| compound | theory | remark | result |
|---|---|---|---|
| amorphous Ga2O3 on In2AsP | r²SCAN | a learned potential made the glass; this method failed its lab check | insulator density 4.987 g/cm³; insulator's optical permittivity 3.396 |
| LaPd<sub>5</sub> contact to F-terminated diamond(100) | r2SCAN with HSE06 band edges | this method failed its lab check | electron barrier 0.38 eV; hole barrier 4.92 eV |
| hafnium(0001) on top of thorium dioxide (110) (fluorite structure) | r2SCAN+rVV10 | - | spacing 2.25 Å |
| rhombohedral barium hexafluorogermanate (11-20)/trigonal GST(0001) | r2SCAN+rVV10 | - | work of separation 0.21 J/m²; shortest distance across 3.03 Å; interface dipole 0.04 eV |
| I-42d AgInS2(110) on I-42d CuInSe2(110), fit 2 | r2SCAN+rVV10 | - | work of separation 1.12 J/m²; shortest distance across 2.27 Å; interface dipole 0.21 eV |
| NbRh contact to α-Ga<sub>2</sub>O<sub>3</sub>(0001) | r2SCAN with HSE06 band edges | this method failed its lab check | electron barrier 0.83 eV; hole barrier 3.79 eV |
| hexagonal beryllium(10-10)/rhombohedral gallium borate (10-14) contact | r2SCAN+rVV10 with HSE06 band edges | this method failed a lab check: a barrier's change between two metals on one substrate | electron barrier 1.25 eV; hole barrier 5.06 eV |
| Ti<sub>0.6</sub>Ta<sub>0.4</sub>O<sub>2.2</sub> deposited on gallium nitride | r2SCAN with hybrid band edges | a learned potential made the glass; this method failed a lab check: barrier for electrons | electron barrier 0.836 eV |
| cubic MgAu(111)/trigonal praseodymium oxysulfide (0001) | r2SCAN+rVV10 | this method failed a lab check: work of separation | work of separation 0.99 J/m² |
| trigonal SrMg<sub>2</sub>As<sub>2</sub>(0001)/trigonal GST(0001) | r2SCAN+rVV10 | - | work of separation 0.48 J/m²; shortest distance across 2.98 Å; interface dipole -0.53 eV |
| trigonal CaCd<sub>2</sub>As<sub>2</sub>(0001)/fergusonite praseodymium niobate (010) | r2SCAN+rVV10 | - | work of separation 0.56 J/m²; shortest distance across 2.35 Å; interface dipole 0.61 eV |
| hafnium disulfide/antimony triiodide van der Waals heterostructure | r2SCAN+rVV10 with HSE06 band edges | this method failed a lab check: barrier for holes | hole barrier from the lower sheet into the upper 0.414 eV |
| crystalline Pt on amorphous HfO2 with 4.5 O/nm² between them | r²SCAN | a learned potential made the glass; this method failed its lab check | effective work function 6.191 eV |
| LaPt<sub>5</sub> contact to CdZnTe<sub>2</sub>(001) | r²SCAN | - | interface energy 0.24 J/m² |
| barium titanate/lanthanum scandate heterostructure, coherently strained to (001)-oriented BaTiO<sub>3</sub> | a dielectric-dependent hybrid + spin-orbit coupling | this method failed a lab check: barrier for electrons | electron barrier from the first layer into the second 2.801 eV |
| Si<sub>0.8</sub>Nd<sub>0.2</sub>O<sub>1.9</sub> deposited on 4H-SiC | r2SCAN with hybrid band edges | a learned potential made the glass; 4f levels left out | hole barrier 2.368 eV |